First-principles data

Formula & Space group & System & Functional & Remark & Result \\
\hline
InP & - & - & B3LYP & - & net magnetic moment 0.00 μB per atom \\
MgZnSeS & P3m1 & - & r2SCAN's bands fitted to HSE06's (with spin-orbit coupling) & - & band gap of the bands used, in HSE06 with spin-orbit coupling 3.01 eV \\
Li3Pd2Ga3 & R3m & - & phonons alone in r2SCAN, at 300 K & - & mean free path of electrons at 300 K in r2SCAN, with any correction for spin-orbit coupling 8.8 nm; phonon-limited resistivity at 300 K 12.05 μΩ cm \\
Ag2CdGeTe4 & I-42m & temperature: 300 & r²SCAN & - & share of the heat-carrying phonons' scattering that is by four-phonon collisions at 300 K by the Boltzmann equation in r2SCAN 28.2 %; free path beyond which half of the heat is carried at 300 K by the Boltzmann equation in r2SCAN 35.1 nm \\
AgZn2InS4 & I-42m & - & HSE06 & - & lattice thermal conductivity in its best direction at 300 K by the Boltzmann equation in HSE06 5.03 W/(m K) \\
Cr2S3 & P-31c & (2-1-14) surface & r²SCAN & - & surface energy 0.80 J/m² \\
Tm3MgRh4 & R-3m & (11-20) surface & r²SCAN & - & work function 3.81 eV \\
Ga$_2$Ge$_2$O$_7$ & C2/c & - & G0W0 with spin-orbit coupling & - & theoretical band gap 5.73 eV \\
YMgCd & P-62m & - & r²SCAN & - & resistivity at 300 K of a square wire 8 nm wide in r2SCAN, with any correction for spin-orbit coupling 39.0 μΩ cm; Drude lifetime of the electrons at 300 K in r2SCAN, with any correction for spin-orbit coupling 10.6 fs; phonon-limited resistivity at 77 K by Ziman's formula in r2SCAN, with any correction for spin-orbit coupling 8.60 μΩ cm; plasma energy in r2SCAN, with any correction for spin-orbit coupling 3.18 eV; rise of the phonon-limited resistivity with temperature at 300 K in r2SCAN, with any correction for spin-orbit coupling 0.351 % per K; ratio of the highest to the lowest resistivity by direction in r2SCAN, with any correction for spin-orbit coupling 1.92 \\
Li$_2$BaMg$_2$Ge$_2$ & R-3m & - & rev-vdW-DF2 & - & net magnetic moment 0.00 μB per atom \\
C-type Er$_2$Si$_2$O$_7$ & - & - & r²SCAN & 4f moments left out & net magnetic moment 0.00 μB per atom \\
ullmannite-type BiIrS & - & - & AMSET without the carriers' screening of phonons (r2SCAN's bands fitted to HSE06's, with spin-orbit coupling) & - & share of polar phonons in the pure crystal's scattering of electrons at 600 K 87 %; ratio of the best axis's peak power factor with electrons at 600 K by AMSET to the worst axis's at that doping 1.0; peak power factor with electrons at 600 K by AMSET along the best axis 76.9 μW/(cm K²); conductivity with 10¹⁹ electrons per cm³ at 600 K by AMSET 53 S/cm; mobility with 10¹⁹ electrons per cm³ at 600 K by AMSET 33 cm²/(V s) \\